Calculated properties

r2SCAN with independent particles and HSE06's gap run on barium manganese tantalate (P3̄m1) finished: Abbe value = 37.7, electronic contribution to the relative permittivity at the independent-particle level = 4.14, theoretical maximum solar cell efficiency for a film 30 nm thick = 0.0 %, α(589 nm) = 0.00 per μm
r2SCAN with independent particles and HSE06's gap run on Bi2(SO4)3 (C2/c) finished: Abbe value = 41.1, polarization anisotropy of the absorption onset = 0.06 eV, electronic contribution to the relative permittivity at the independent-particle level = 3.06, theoretical maximum solar cell efficiency for a film 500 nm thick = 0.0 %, α(589 nm) = 0.00 per μm
r2SCAN with independent particles and HSE06's gap run on BaGa2GeS6 (P1) finished: Abbe value = 17.4, polarization anisotropy of the absorption onset = 0.11 eV, electronic contribution to the relative permittivity at the independent-particle level = 5.31, theoretical maximum solar cell efficiency for a film 500 nm thick = 0.7 %, α(589 nm) = 0.00 per μm
an independent-particle absorption spectrum (r2SCAN, shifted to HSE06's gap) run on LiNaTe (Pnma) finished: Abbe value = 11.0, optical absorption edge taken at α = 1 μm⁻¹ = 3.25 eV, IPA birefringence Δn(0) in the static limit = 0.007, polarization anisotropy of the absorption onset = 0.13 eV, long-wavelength refractive index (IPA) = 2.25, electronic contribution to the relative permittivity at the independent-particle level = 5.05
r2SCAN with independent particles and HSE06's gap run on tin sesquioxide (R3̄) finished: Abbe value = 16.1, polarization anisotropy of the absorption onset = 0.59 eV, electronic contribution to the relative permittivity at the independent-particle level = 3.78, theoretical maximum solar cell efficiency for a film 500 nm thick = 1.0 %, α(589 nm) = 0.00 per μm
r2SCAN+U with independent particles and r2SCAN+U's gap run on orthorhombic nickel(II) arsenate finished: Abbe value = 22.3, polarization anisotropy of the absorption onset = 0.05 eV, electronic contribution to the relative permittivity at the independent-particle level = 4.08, α(589 nm) = 0.00 per μm, theoretical maximum solar cell efficiency for a film 50 nm thick = 0.1 %
r2SCAN with independent particles and HSE06's gap run on PbTi2O6 (Pbcn) finished: Abbe value = 15.9, polarization anisotropy of the absorption onset = 0.11 eV, electronic contribution to the relative permittivity at the independent-particle level = 5.70, theoretical maximum solar cell efficiency for a film 500 nm thick = 0.9 %, α(589 nm) = 0.00 per μm
r2SCAN with independent particles and HSE06's gap run on Y₄O₄S₃ (Amm2) finished: Abbe value = 15.7, polarization anisotropy of the absorption onset = 0.62 eV, electronic contribution to the relative permittivity at the independent-particle level = 5.25, theoretical maximum solar cell efficiency for a film 500 nm thick = 0.3 %, α(589 nm) = 0.00 per μm
r2SCAN with independent particles and HSE06's gap run on Mg3Te2Se (Cmc21) finished: Abbe value = 13.7, polarization anisotropy of the absorption onset = 0.06 eV, electronic contribution to the relative permittivity at the independent-particle level = 4.95, theoretical maximum solar cell efficiency for a film 500 nm thick = 1.6 %, α(589 nm) = 0.00 per μm
r2SCAN with independent particles and HSE06's gap run on TaPaO₅ (C2/c) finished: Abbe value = 28.2, polarization anisotropy of the absorption onset = 0.14 eV, electronic contribution to the relative permittivity at the independent-particle level = 4.45, theoretical maximum solar cell efficiency for a film 500 nm thick = 0.0 %, α(589 nm) = 0.00 per μm
r2SCAN+U with independent particles and r2SCAN+U's gap run on V₂Rb₄O₇ (C2/m) finished: Abbe value = 18.0, polarization anisotropy of the absorption onset = 0.15 eV, electronic contribution to the relative permittivity at the independent-particle level = 3.36, α(589 nm) = 0.00 per μm, theoretical maximum solar cell efficiency for a film 30 nm thick = 0.0 %
r2SCAN with independent particles and HSE06's gap run on orthorhombic calcium titanate finished: Abbe value = 19.4, polarization anisotropy of the absorption onset = 0.02 eV, electronic contribution to the relative permittivity at the independent-particle level = 4.96, theoretical maximum solar cell efficiency for a film 500 nm thick = 0.0 %, α(589 nm) = 0.00 per μm [lab value: electronic permittivity 6 (300 K)]
r2SCAN+rVV10 with independent particles and HSE06's gap run on CaMg2H6 (P4/mmm) finished: Abbe value = 20.3, polarization anisotropy of the absorption onset = 2.11 eV, electronic contribution to the relative permittivity at the independent-particle level = 3.40, theoretical maximum solar cell efficiency for a film 500 nm thick = 1.1 %, α(589 nm) = 0.00 per μm
r2SCAN with independent particles and HSE06's gap run on hafnium germanate (I4₁/a) finished: Abbe value = 53.9, polarization anisotropy of the absorption onset = 0.07 eV, electronic contribution to the relative permittivity at the independent-particle level = 3.99, theoretical maximum solar cell efficiency for a film 500 nm thick = 0.0 %, α(589 nm) = 0.00 per μm
r2SCAN with independent particles and HSE06's gap run on KNaNbOF5 (P4/nmm) finished: Abbe value = 56.5, electronic contribution to the relative permittivity at the independent-particle level = 2.20, theoretical maximum solar cell efficiency for a film 500 nm thick = 0.0 %, α(589 nm) = 0.00 per μm
r2SCAN with independent particles and HSE06's gap run on GaScO₃ (C2/m) finished: Abbe value = 42.7, polarization anisotropy of the absorption onset = 0.38 eV, electronic contribution to the relative permittivity at the independent-particle level = 3.56, theoretical maximum solar cell efficiency for a film 500 nm thick = 0.0 %, α(589 nm) = 0.00 per μm